DFT results

According to PBEsol, fluorine atoms randomly occupying silicon lattice sites in ZrSi2 in Cmcm (5.9 defects per 100 lattice sites, i.e. 9% of the Si sublattice) (remark: many defects may have changed form on relaxing) has a typical nearest-neighbor distance d(F–F) of 3.64 Å, a typical separation of F from its nearest Zr neighbour of 2.23 Å, a typical separation of F from its nearest Si neighbour of 2.76 Å, a typical nearest-neighbor distance d(Zr–Zr) of 3.53 Å, a typical separation of Zr from its nearest Si neighbour of 2.68 Å and a typical nearest-neighbor distance d(Si–Si) of 2.44 Å.